Formula & Symmetry & Theory & VB1–VB2 splitting [eV] \\
\hline
Er2(CO3)3 & I213 & r²SCAN & 0.00 \\
monoclinic Cs$_2$CaCd$_2$Se$_4$ & C2/m & r²SCAN+rVV10 & 0.03 \\
RbPbAsCl6 & P312 & r²SCAN+rVV10 & 0.20 \\
nepheline (KNa$_3$Al$_4$Si$_4$O$_{16}$) & - & r²SCAN & 0.00 \\
C15H9NO2 & P-1 & r²SCAN+rVV10 & 0.01 \\
monoclinic Pr$_6$Ti$_2$O$_6$S$_7$ & P2$_1$/m & r²SCAN & 0.08 \\
orthorhombic perovskite KCaF$_3$ & - & r²SCAN & 0.00 \\
tetragonal CuReO$_4$ & I4$_1$cd & r²SCAN & 0.00 \\
monoclinic Rb$_3$AuHCl & P2$_1$/m & r²SCAN+rVV10 & 0.00 \\
trigonal K$_2$Ga$_4$O$_7$ & P$\bar{3}$1m & r²SCAN & 0.00 \\
monoclinic BaHfCl$_6$ & C2/c & r²SCAN+rVV10 & 0.00 \\
BaZrSiO5 & C2/c & r²SCAN & 0.00 \\